{"compound": "bare W(110) slab", "system": "SiH3(NSi2H6) adsorbed on a full inhibitor layer of aniline (bound by aniline → C6H6N* + ½ H2; 2.7 per nm²), less one molecule per cell,, simulation cell cross-section 1.48 nm²", "method": "rev-vdW-DF2//r²SCAN+rVV10", "remark": "not checked against measurements", "non-dissociative adsorption energy (negative if bound) [eV]": -3.28}